Computed values

trigonal ScInGa2O6 in No. 164, Pb_Ga defect, substitution level 1/6 / GGA-PBEsol / lattice constant a 3.360 Å / lattice constant c 12.08 Å / mean distance from the doped site to its 5 nearest neighbours 2.193 Å / change in volume per atom 4.983 %